With transition-state theory on r2SCAN+rVV10, we obtain for an individual W ad-atom on W(110) whose topmost layer has one in four atoms replaced by Ge (remark: not checked against measurements; the added element's arrangement is assumed; the prefactor is assumed, and may be tenfold off) an exchange rate per path with a surface atom at 25 °C of 4.4e+08 s⁻¹, an exchange rate per path with a surface atom at 100 °C of 2.4e+09 s⁻¹, an exchange rate per path with a surface atom at 250 °C of 1.7e+10 s⁻¹ and an exchange rate per path with a surface atom at 400 °C of 5.2e+10 s⁻¹.